Computed values

Compound, Symmetry, Method, Remark, ω_max(Γ) [cm-1]
Pd4SiGe3, No. 146, PET-OMat-S (machine-learned potential), without LO-TO splitting, 284